First-principles data

- ZrZn3 (P63/mmc), (0001) surface, 8.6 Å film: DFT-LDA work function 4.1 eV
- Hf3Fe2Cu (110) (P4/mmm), 8.7 Å thick layer: HSE06 hybrid DFT work function 4.2 eV
- Ni2AuIn (I-4m2), (100) surface, 5.7 Å film: HSE06 hybrid DFT work function 4.5 eV
- V3Co7 (C2/m), (100) surface, 18.6 Å film: r2SCAN+rVV10 (remark: doubtful: the cells may be in different spin or electronic states, so their differences needn't come from the stated change) work function 4.1 eV
- calcium iridate (CaIrO3) (R-3), (0001) facet, 9.7 Å thick layer: PBEsol+SOC (remark: doubtful) work function 4.8 eV
- Sc2RuSn (110) (P4/mmm), 4.5 Å thick layer: DFT-LDA work function 4.0 eV
- ScZrZn2 (110) (Fm-3m), 4.7 Å thick layer: DFT-LDA work function 3.7 eV
- Nb2WMo, (110) thin film, ≈9 Å thick, Mo → Cr substitution at the outermost Mo sites: r2SCAN meta-GGA (remark: doubtful) work function 4.5 eV
- β-nickel diarsenide (100), 7.1 Å thick layer: GGA-PBEsol work function 4.9 eV
- CoPt4Ni4 (100) (I4/mmm), 15.8 Å thick layer: r2SCAN meta-GGA work function 4.8 eV
- Ta7Nb (100) (I4/mmm), 9.3 Å thick layer: r2SCAN+SOC work function 4.9 eV
- W2Mo9 (C2/m), (001) surface, 10.9 Å film: r2SCAN meta-GGA work function 3.8 eV
- CaMgAl (10-10) (P-62m), 20.3 Å thick layer: SG4 work function 3.0 eV
- PdAuNiSn2 (11-20) (P3m1), 8.7 Å thick layer: HSE06 hybrid DFT work function 4.6 eV
- V3C2 (0001) (R-3c), 9.1 Å thick layer: HSE06 hybrid DFT work function 5.3 eV
- U2Fe2Sn (P4/mbm), (100) surface, 7.2 Å film: PBEsol+SOC (remark: doubtful) work function 3.3 eV
- Cu3In (0001) (P63/mmc), 6.4 Å thick layer: PBEsol+D3(BJ) work function 4.6 eV
- CsRbAuP (010) (Ama2), 11.4 Å thick layer: DFT-LDA work function 1.0 eV
- InNiGe (F-43m), (110) surface, 8.4 Å film: DFT-LDA work function 4.7 eV
- Mg2Tl (P-62m), (10-10) surface, 21.1 Å film: r2SCAN+D4 work function 3.9 eV
- RhPdAs (P4/nmm), (100) surface, 5.8 Å film: HISS work function 4.8 eV
- V5GaAl2, (100) thin film, film thickness ca. 9 Å, Miller indices {110} in the underlying tetragonal lattice, Zn substitution at the outermost Al positions: r2SCAN meta-GGA work function 4.4 eV
- CoNi2, (0001) thin film, ~12 Å thick ({111} of the parent cubic lattice), outermost Ni replaced by Pt: PBEsol+SOC work function 5.3 eV
- SrAuCuSi2 (100) (I-4m2), 4.2 Å thick layer: vdW-DF3-opt2 work function 3.8 eV